Simulation summary

TlScO2 (R-3m, #166) by HSE06 -> E_f -2.4 eV/atom
CaTaO3 (Pnma, #62) by r2SCAN -> E_f -3.1 eV/atom
CaCdHfS4 (P4122, #91) by r2SCAN -> E_f -1.7 eV/atom
Ag16BiB15O32 (P1) by r2SCANh -> E_f -1.6 eV/atom
Tl4Sr8PdNb10WO40 (Pm, #6) by r2SCANh -> E_f -2.8 eV/atom
DyTm3O6 (Ia-3, #206) by r2SCAN -> E_f -4.0 eV/atom
Th3P4-type Hf3N4 by PBEsol -> E_f -1.7 eV/atom
NaSbO2(OH)2 (P-1, #2) by r2SCAN+rVV10 -> E_f -1.5 eV/atom
ordered Mg0.2Zn0.8S (P21, #4) by r2SCAN -> E_f -1.1 eV/atom
Zn6Al10B (R3m, #160) by r2SCAN -> E_f 0.1 eV/atom
MgTa2O6 (P321) by r2SCAN -> E_f -3.1 eV/atom
Ag3TaS4 (P-43m) by HSE06 -> E_f -0.6 eV/atom